Computed values

rhombohedral Ge9Si [R3m, rhombohedral], uniaxial [11-20] strain of -1% by LDA -> energy relative to the unstrained cell 0.944 meV/atom, uniaxial stress, positive in tension -1.370 GPa
AgCuHgI4 [P222], +2.4% biaxial strain in the (100) plane by PBE+D3 -> energy relative to the unstrained cell 1.744 meV/atom, mean in-plane stress, positive in tension 0.321 GPa
hexagonal HfSiC2 [P63mc, hexagonal], -2.25% biaxial strain parallel to (0001), zero out-of-plane strain by PBEsol -> energy relative to the unstrained cell 17.22 meV/atom, mean in-plane stress, positive in tension -9.731 GPa
rhombohedral magnesium zinc oxide (Mg3ZnO4) [R-3m, rhombohedral], -2.25% biaxial strain parallel to (10-10), zero out-of-plane strain by PET-OMat-S+D3(BJ) (machine-learned potential) -> energy relative to the unstrained cell 12.79 meV/atom, mean in-plane stress, positive in tension -10.01 GPa